DFT results

According to DFT (r2SCAN), SiO2(amorphous)/HfO2(largely crystalline) with a layer of 75% Ge–25% Dy mixed oxide (remark: a learned potential made the glass) has a ΔVt of -0.140 V, an increase in stack thickness of 2.674 angstrom and an energy per cation relative to the crystalline oxide of 0.206 eV. According to DFT (r2SCAN), amorphous SiO2/largely crystalline HfO2 with an oxide layer of 50% Li and 50% Sn, at 3.6×10¹⁴ cations/cm² (remark: a learned potential made the glass; this method failed its lab check) has a ΔVt of -0.306 V, an increase in stack thickness of 0.932 angstrom and an energy per cation relative to the crystalline oxide of 0.050 eV. At the DFT (r2SCAN) level, SiO2(amorphous)/HfO2(largely crystalline) with a layer of 75% In–25% Ho mixed oxide (remark: a learned potential made the glass) shows a ΔVt of -0.193 V, an increase in stack thickness of 2.417 angstrom and an energy per cation relative to the crystalline oxide of 0.260 eV. According to DFT (r2SCAN), SiO2(amorphous)/HfO2(largely crystalline) with a layer of 75% Sn–25% W mixed oxide (remark: a learned potential made the glass) has a ΔVt of -0.111 V, an increase in stack thickness of 3.193 angstrom and an energy per cation relative to the crystalline oxide of 0.638 eV. At the DFT (r2SCAN) level, SiO2(amorphous)/HfO2(largely crystalline) with a layer of 50% La–50% Sm mixed oxide (remark: a learned potential made the glass) shows a ΔVt of -0.546 V, an increase in stack thickness of 2.866 angstrom and an energy per cation relative to the crystalline oxide of -0.358 eV. At the DFT (r2SCAN) level, SiO2(amorphous)/HfO2(largely crystalline) with a layer of 75% Dy–25% Cs mixed oxide (remark: a learned potential made the glass) shows a ΔVt of -0.760 V, an increase in stack thickness of 2.876 angstrom and an energy per cation relative to the crystalline oxide of -0.507 eV. According to DFT (r2SCAN), amorphous SiO2/largely crystalline HfO2 with an oxide layer of 50% Mo and 50% Zr (remark: a learned potential made the glass) has a ΔVt of -0.153 V, an increase in stack thickness of 3.552 angstrom and an energy per cation relative to the crystalline oxide of 0.061 eV. At the DFT (r2SCAN) level, SiO2(amorphous)/HfO2(largely crystalline) with a layer of 75% Ta–25% B mixed oxide (remark: a learned potential made the glass) shows a ΔVt of -0.189 V, an increase in stack thickness of 3.079 angstrom and an energy per cation relative to the crystalline oxide of 0.179 eV. At the DFT (r2SCAN) level, SiO2(amorphous)/HfO2(largely crystalline) with a layer of 75% P–25% Ga mixed oxide (remark: a learned potential made the glass) shows a ΔVt of -0.287 V, an increase in stack thickness of 3.449 angstrom and an energy per cation relative to the crystalline oxide of -0.555 eV. At the DFT (r2SCAN) level, amorphous SiO2/largely crystalline HfO2 with an oxide layer of 50% Dy and 50% Li (remark: a learned potential made the glass) shows a ΔVt of -0.614 V, an increase in stack thickness of 1.710 angstrom and an energy per cation relative to the crystalline oxide of -0.390 eV. According to DFT (r2SCAN), SiO2(amorphous)/HfO2(largely crystalline) with a layer of 50% Ce–50% Nb mixed oxide (remark: a learned potential made the glass) has a ΔVt of -0.477 V, an increase in stack thickness of 3.208 angstrom and an energy per cation relative to the crystalline oxide of 0.270 eV. At the DFT (r2SCAN) level, amorphous SiO2/largely crystalline HfO2 with a layer of Sm oxide at 3.6×10¹⁴ cations/cm² (remark: a learned potential made the glass; this method failed its lab check) shows a ΔVt of -0.344 V, an increase in stack thickness of 1.385 angstrom and an energy per cation relative to the crystalline oxide of -0.278 eV.